Q: What does TASK give for the (001) surface of ScAsSe (Pnma) (13.6 Å film)?
A: The ionization potential is 4.7 eV.

Task: estimate the HISS result for a neutral V_S center in a sheet of hafnium titanium sulfide (Hf2TiS6) (36-atom host supercell).
Answer: conduction band minimum below the vacuum level 5.1 eV

Task: estimate the DFT-HSE06 result for the (100) BiPSr2Zn surface (#36) (8.8 Å slab) (remark: doubtful: it includes the strain energy of another functional's geometry).
Answer: surface energy γ 0.6 J m⁻²

Q: What does PBEsol+DMFT give for BaNb2O12Pb3Ti2 (#107)?
A: The largest long-lived d-shell local moment in the paramagnetic state is 0.155 μB, the maximum instantaneous local moment of a d shell is 1.449 μB and the quasi-particle mass in units of the bare band mass is 1.236.

Q: What does DFT-HSE06 give for a Cu_Mg center in calcium magnesium oxide (Ca2MgO3) (#164) (1 in every 4 substituted)?
A: The ΔE_sub is 4.6 eV.

Task: estimate the r2SCAN+D4 result for I substituting for Te (next to 2 Cd and 2 Mg) in MgCd2STe2 (Cm) (1 in 12).
Answer: ΔE_sub 0.8 eV

Q: What does DFT-HSE06 give for a S_P center (site 2 of 2) in AsGa6P5 (#157) (1 in every 15 substituted)?
A: The calculated largest energy gap near the Fermi level is 1.738 eV and the calculated highest occupied to lowest unoccupied eigenvalue gap is 0.000 eV.

Q: What does r2SCAN+SOC give for palladium fluoride (PdF3) (#150)?
A: The density of states within about 0.4 eV of the Fermi energy is 0.346 states/eV per atom.

Q: What does r2SCAN+rVV10 give for the (010) surface of V2CuGa (P21/m) (9.4 Å film)?
A: The density of states within about 0.2 eV of the Fermi energy is 0.670 states/eV per atom.

Q: What does vdW-DF3-opt1 give for a Pd_Pt center in lithium barium platinum oxide (LiBa2PtO6) (#225) (1 in every 4 substituted)?
A: The density of states within about 0.4 eV of the Fermi energy is 0.806 states/eV per atom.

Task: estimate the DFT-r2SCAN result for the (110) surface of Sc2PdAg (Fm-3m) (9.4 Å film).
Answer: surface energy γ 1.2 J m⁻²

Q: What does DFT-HSE06 give for the (010) surface of LiCdInSe3 (Cm) (8.4 Å film)?
A: The conduction band minimum below the vacuum level is 3.8 eV.

Q: What does DFT-HSE06 give for a (111) surface slab of EuPd3 intermetallic (with a thickness of about 7 Å)?
A: The magnetic moment is 1.7 μB per atom.

Q: What does N12 give for a Te_I center (site 4 of 4) in cesium iron iodide (CsFeI4) (#14) (1 in every 16 substituted) (remark: not the ground state)?
A: The total spin magnetic moment of the cell is 19 μB and the largest single-site spin moment (m_max) is 3.399 μB.

Q: What does HISS give for the (11-20) H2SSeY2 surface (#164) (7.5 Å slab)?
A: The ionization potential is 6.0 eV.

Q: What does DFT (LDA) give for a (010) surface slab of VMo2 intermetallic (~11 Å slab cut parallel to {110} of the cubic parent structure, with Nb occupying the outermost V sites)?
A: The calculated bandgap energy is 0.0 eV.

Q: What does r2SCAN+D3(BJ) give for InSb5Se4Te5 (#8) (remark: doubtful)?
A: The average electron effective mass is 0.52 m_e.

Q: What does HSE12s+SOC give for the (110) facet of ScZrZn2 intermetallic (#225) (9.3 Å slab) (remark: doubtful: it includes the strain energy of another functional's geometry)?
A: The surface energy γ is 1.6 J m⁻².

Task: estimate the r2SCAN+SOC result for AgCu4Zn8 intermetallic (#12).
Answer: density of states within about 0.4 eV of the Fermi energy 0.197 states/eV per atom

Task: estimate the SCAN0 result for a Te_Br center in Br2CaClNa (#63) (1 in every 12 substituted).
Answer: calculated highest occupied to lowest unoccupied eigenvalue gap 3.055 eV, total spin magnetic moment of the cell 1 μB and largest single-site spin moment (m_max) 0.594 μB

Task: estimate the N12-SX result for the (100) facet of sodium beryllium phosphide (NaBeP) (#129) (11.2 Å slab).
Answer: calculated Eg (direct) 2.070 eV

Q: What does DFT-r2SCAN give for a neutral V_W center in niobium tungsten sulfide (NbWS4) (#1) (36-atom host supercell)?
A: The density of states within about 0.4 eV of the Fermi energy is 0.499 states/eV per atom.

Q: What does PET-OMAD-S (machine-learned potential) give for the (10-10) facet of palladium platinum germanide (PdPtGe) (#186) (3.5 Å slab)?
A: The surface energy γ is 1.7 J m⁻².

Q: What does DFT-r2SCAN give for BiCa4ITe2 (#139)?
A: The formation energy per atom is -1.7 eV/atom.

Q: What does DFT-r2SCAN give for a neutral V_O center (site 2 of 2) in magnesium lead manganese oxide (Mg2PbMnO6) (#146) (supercell size: 40 atoms, reference: pure elements)?
A: The defect formation energy is 2.1 eV.

Q: What does DFT-r2SCAN give for scandium bismuth telluride (ScBiTe3) (#160)?
A: The direction-averaged hole mass mh (harmonic mean) is 0.516 m_e.

Q: What does MACE-MPA-0 (machine-learned potential) give for a neutral V_N center (next to 3 Ta, 1 Ti and 2 Zr) in ordered Zr0.5Ti0.5TaN2 (#25) (supercell size: 32 atoms, reference: pure elements)?
A: The defect formation energy is 2.3 eV.

Task: estimate the optPBE-vdW result for an Au_Rh center in C15 LaRh2 (1 in every 16 substituted) (remark: doubtful: the average over energy may be far from the value at the Fermi level itself, and can even change the other way).
Answer: density of states within about 0.4 eV of the Fermi energy 0.617 states/eV per atom

Task: estimate the HISS+SOC result for the (100) surface of CaBiO2I (I4mm) (8.0 Å film).
Answer: calculated bandgap energy 2.9 eV

Task: estimate the DFT-PBEsol result for VWO5 (C2/c).
Answer: formation energy per atom -2.3 eV/atom

Q: What does DFT-HSE06 give for Bi4Ge3O12 (I-43d)?
A: The formation energy per atom is -1.5 eV/atom.

Q: What does SCAN+rVV10 give for a Li_Pd center in Y3Pd2Zn intermetallic (#123) (1 in every 8 substituted) (remark: doubtful: it includes the strain energy of another functional's geometry)?
A: The ΔE_sub is 1.8 eV.